With r2SCAN, we obtain for the (110) surface of NdB6 [Pm-3m] (8.7 Å film) a density of states within about 0.2 eV of the Fermi level of 0.543 states/eV per atom, a spin polarisation near the Fermi level of 63.14 % and a largest spin moment on one atom of 3.388 μB. With PBEsol, we obtain for FeCo(11-20) [P-6m2] (t_film = 8.7 Å) a density of states within about 0.2 eV of the Fermi level of 0.959 states/eV per atom and a largest spin moment on one atom of 2.898 μB. With PBE, we obtain for CaC2-type LaC2 a density of states within about 0.2 eV of the Fermi level of 0.348 states/eV per atom and a mean Fermi velocity of 7.131 10⁵ m/s. With PBE, we obtain for a (001)-oriented film of Al2CuAg2 (approximately 9 Å in thickness, {110}-oriented with respect to the parent tetragonal axes) a density of states within about 0.2 eV of the Fermi level of 0.312 states/eV per atom. With PBEsol, we obtain for hexagonal close-packed Al(10-11) (t_film = 10.9 Å) a density of states within about 0.2 eV of the Fermi level of 0.482 states/eV per atom. Calculations on orthorhombic SnAg3 with PBEsol yield a density of states within about 0.2 eV of the Fermi level of 0.261 states/eV per atom. With RPBE, we obtain for MoTiC(11-20) [P3m1] (t_film = 4.5 Å) a density of states within about 0.2 eV of the Fermi level of 0.846 states/eV per atom. Calculations on orthorhombic NiGe [Pnma] with LDA yield a density of states within about 0.2 eV of the Fermi level of 0.302 states/eV per atom. With vdW-DF-C09, we obtain for a freestanding sheet of 1T-TiTe2 [P-3m1] (4-layer stack) a density of states within about 0.2 eV of the Fermi level of 0.471 states/eV per atom. Calculations on CoPdO2 delafossite(11-20) (t_film = 5.6 Å) with PBE yield a density of states within about 0.2 eV of the Fermi level of 0.756 states/eV per atom. With LDA, we obtain for the (010) surface of NbMnP [Pnma] (5.4 Å film) a density of states within about 0.2 eV of the Fermi level of 1.052 states/eV per atom, a spin polarisation near the Fermi level of -15.13 % and a largest spin moment on one atom of 2.631 μB. With AM05, we obtain for Sn2GeSi [R3m] a density of states within about 0.2 eV of the Fermi level of 0.168 states/eV per atom. Calculations on Co4Ir(100) [C2/m] (t_film = 3.6 Å) with PBE yield a density of states within about 0.2 eV of the Fermi level of 1.561 states/eV per atom, a spin polarisation near the Fermi level of -44.81 % and a largest spin moment on one atom of 1.852 μB. Calculations on PtIr4(110) [I4/m] (t_film = 4.3 Å) with PBEsol yield a density of states within about 0.2 eV of the Fermi level of 1.725 states/eV per atom. Calculations on NiPtSi2 [Pmn21] with r2SCAN+rVV10 yield a density of states within about 0.2 eV of the Fermi level of 0.271 states/eV per atom. With rSCAN, we obtain for a freestanding sheet of NbSTe [R3m] (2-layer stack) a density of states within about 0.2 eV of the Fermi level of 1.053 states/eV per atom.